DFT results

At the r²SCAN+rVV10 level, TiBr4 adsorbed on TiN (100), bare (1.16 nm² supercell) shows a change in surface dipole moment per simulation cell upon adsorption (positive when its positive end faces outward) of -0.92 e Å, a change in work function upon adsorption of 1.38 eV, a ZPE correction to the adsorption energy of 0.03 eV and a molar entropy of adsorption (harmonic) at 250 °C and 1 bar of -199 J/(mol K).

According to transition-state theory on rev-vdW-DF2//r²SCAN+rVV10, MoCl5 adsorbed on m-HfO$_2$($\bar{1}$11) with surface hydroxyls present as bridging OH (2.3 nm⁻²) and terminal OH (2.3 nm⁻²) (1.31 nm² supercell) (remark: not checked against measurements; includes a rearrangement of the surface) has an activation energy of non-dissociative desorption at 250 °C (Arrhenius) of 2.63 eV, a log10[k$_{des}$,mol (s⁻¹)] at 150 °C of -13.9, a log10[k$_{des}$,mol (s⁻¹)] at 250 °C of -7.9, a log10[k$_{des}$,mol (s⁻¹)] at 350 °C of -3.8 and a log10[k$_{des}$,mol (s⁻¹)] at 450 °C of -0.9.

According to transition-state theory on ωB97M-V//r²SCAN+rVV10, the reaction MoOCl4 → MoOCl3* + Cl* on amorphous SiO2 with 4.1 F per nm² (1.45 nm² cell, gas at 10 Pa) (remark: r2SCAN+rVV10 missed its lab check on sticking probabilities; one patch of a glass that a learned potential made; the slab has a lower form; with estimated vibrations) has a log10 of the rate constant from the adsorbed state in s⁻¹ at 250 °C of -13.8.

According to transition-state theory on rev-vdW-DF2//r²SCAN+rVV10, (cyclopentadienyl)trimethoxohafnium adsorbed on a full inhibitor layer of acetic acid (bound by AcOH → C2H3O2* + ½ H2; 6.7 per nm²) on clean Cu(111) (lateral cell area 1.48 nm², under 10 Pa of gas) (remark: not checked against measurements; with estimated vibrations) has a log10 of the equilibrium fractional coverage by the intact molecule at 250 °C, ignoring reactions of -11.7.

At the transition-state theory on rev-vdW-DF2//r²SCAN+rVV10 level, the reaction HfCp2Me2 → C12H15Hf* + H* (by C-H scission; HfCp2Me2 = bis(cyclopentadienyl)dimethylhafnium) at a full inhibitor layer of bis(dimethylamino)dimethylsilane (bound by SiMe2(NMe2)2 → SiC6H17N2* + ½ H2; 1.9 per nm²) on bare Ru(0001) (1.57 nm² cell, gas at 10 Pa) (remark: not checked against measurements; an unconfirmed saddle; assumes that the H is carried off; the inhibitors move aside, over an unknown barrier; with estimated vibrations) shows a log10 of the site-normalized net reaction rate in s⁻¹ at 150 °C, with competing channels neglected of -13.6, a log10 of the site-normalized net reaction rate in s⁻¹ at 250 °C, with competing channels neglected of -11.6 and a log10 of the site-normalized net reaction rate in s⁻¹ at 350 °C, with competing channels neglected of -10.3.

At the transition-state theory on r²SCAN+rVV10 level, the reaction Hf(NMe2)4 → Hf(NMe2)3* + NMe2* (Hf(NMe2)4 = tetrakis(dimethylamido)hafnium) at a full inhibitor layer of imidazole (bound by imidazole → C3H3N2* + ½ H2; 6.1 per nm²), less one molecule per cell, on clean W(110) (lateral cell area 1.48 nm², under 10 Pa of gas) (remark: not checked against measurements; the inhibitors move aside, over an unknown barrier; the product can fall back, so it assumes a further step that takes 1 s; with estimated vibrations) shows a log10 of the site-normalized net reaction rate in s⁻¹ at 150 °C, with competing channels neglected of -28.8, a log10 of the site-normalized net reaction rate in s⁻¹ at 250 °C, with competing channels neglected of -27.1 and a log10 of the site-normalized net reaction rate in s⁻¹ at 350 °C, with competing channels neglected of -25.9.